First-principles data

BrCl3Cs2I2Pb2 in Pmmm, no. 47
functional: LDA
remark: doubtful: the cell and its end members may not have kept one structure
excess enthalpy over a mechanical mixture of Pmmm Cs2Pb2Cl3Br3 and Pmmm Cs2Pb2Cl3I3: 5.750 meV per atom